BiCo2F9 in P321 by r²SCAN => cell volume per atom 13.3 A^3/atom
PtSSe in P3m1, trigonal, uniaxial strain ∥ [11-20]: -1% by r²SCAN+D3(BJ) => cell volume per atom 19.8 A^3/atom
SrRuFeO6 in P-31c by r²SCAN => cell volume per atom 13.1 A^3/atom
Rh2Ru3Sc6 in Immm, orthorhombic by PET-OMat-S (machine-learned potential) => cell volume per atom 18.0 A^3/atom
AlPd6Sb in Amm2, orthorhombic by PET-OMat-S (machine-learned potential) => cell volume per atom 15.7 A^3/atom
Al6SbAs5 in R3, rhombohedral by MACE-MPA-0 (machine-learned potential) => cell volume per atom 24.3 A^3/atom
Ba2SiSSe3 in P21/m by HSE06 => cell volume per atom 30.4 A^3/atom
CdMgCs4Si2 in C2/m, monoclinic by GGA-PBEsol => cell volume per atom 39.3 A^3/atom